Simulation summary

crystal; space group; case; expt.; method; remark; formation enthalpy [eV atom⁻¹]
CsScMo2O8; P-3m1, no. 164; -; -; r2SCAN; -; -2.60
ScTaO4; P21, no. 4; -; -; PBE; doubtful: it includes the strain energy of another functional's geometry; -3.20
LaBO3; Pnma; -; -; PBEsol; -; -3.17
Sb2SeTe2; Cm, no. 8; -; -; PET-MAD-S 1.6+D3(BJ) (machine-learned potential); -; -0.19
TiGaSb; Fdd2, no. 43; -; -; LDA; -; -0.39
ZrSnSe4; P2/m, no. 10; -; -; optB88-vdW; -; -0.80
LaRu2As2; I4/mmm; -; -; r2SCAN; -; -0.87
W2MoSi6; C222; -; -; RPBE; doubtful: it includes the strain energy of another functional's geometry; -0.29
RuIr2Si6; I4/mmm, no. 139; -; -; rVV10; doubtful: it includes the strain energy of another functional's geometry; -0.26
Hf2P2S; P-3m1; -; -; PET-OMat-S+D3(BJ) (machine-learned potential); -; -0.92
ordered Ta0.25Nb0.75P; C2, no. 5; -; -; MACE-MPA-0 (machine-learned potential); -; -0.95
C-type La2O3; -; -; La2O3 (P-3m1): formation enthalpy -447 kcal/mol (298 K); r2SCAN; -; -3.76
Co3Pd; Imm2, no. 44; -; -; SevenNet-0 (machine-learned potential); -; 0.07
MnVO4; Cmmm, no. 65; -; -; RPBE; -; -1.96
BaSr2Ti3O9; P-3m1, no. 164; -; -; LAK; doubtful: it includes the strain energy of another functional's geometry; -3.48
ordered Mo0.75W0.25Te2; -; isolated sheet; -; MACE-MPA-0 (machine-learned potential); -; -0.24
NaNbO3; C2/c, no. 15; -; NaNbO3 (rhombic, Pbcm): formation enthalpy -1325 kJ/mol (298 K); PBEsol; -; -2.51
Hf2Zr2CN3; R-3m, no. 166; -; -; r2SCAN+rVV10; doubtful: it includes the strain energy of another functional's geometry; -1.86
rock salt LiBr; Fm-3m, no. 225; -; formation enthalpy -350.91 kJ/mol; PET-OMat-S (machine-learned potential); -; -1.66
ordered Zr0.4Ti0.6N; C2/m, no. 12; -; -; PBE; -; -1.70
TaRu; R-3m, no. 166; -; -; PBEsol; -; 0.02
In3Al2GaN6; C2/m, no. 12; -; -; PBE; -; -0.10
Mo4S5Se3; Pm; -; -; LDA; -; -0.94
HfNb3Al2C2; P3m1, no. 156; -; -; PBE; -; -0.62
Ni2CuIn; P-6m2; -; -; PBEsol; -; 0.11
ZrVS8; P422, no. 89; -; -; SevenNet-l3i5 (machine-learned potential); -; -0.55
L12 TiZn3; -; -; -; revPBE; -; -0.18
ordered MgSn0.5Ge0.5N2; Pc, no. 7; -; -; PBE; doubtful: it includes the strain energy of another functional's geometry; -0.51
B1 TaC; -; -; formation enthalpy -144.8 kJ/mol, or -0.7504 eV/atom (rock-salt, 298 K); PBEsol; doubtful: it includes the strain energy of another functional's geometry; -0.66
CsNa2BO3; Pmmn, no. 59; -; -; PBE; -; -1.95
InAlO3; R-3c, no. 167; -; -; PBEsol; doubtful: it includes the strain energy of another functional's geometry; -2.32
ordered InTe0.25Se0.5S0.25; -; isolated sheet; -; r2SCAN; -; -0.61